Simulation summary

PBEsol on HSE06 geometries gives the F$_\text{i}$–N$_\text{O}$ pair in m-hafnium(IV) oxide (charge -1, spin 1/2, on the O site with 3 Hf at a mean 2.08 Å, about C1 symmetry, nucleus: Hf with 7 O at 2.05 to 2.31 Å and 1 F at 2.20 Å, 4.19 Å from the atom with the most spin) (remark: this charge is never the stable one; the isotropic part lacks core polarization) an isotropic ¹⁷⁷Hf hyperfine coupling a of 6.53 MHz and an axial ¹⁷⁷Hf hyperfine coupling b (A∥ = a + 2b) of 1.00 MHz.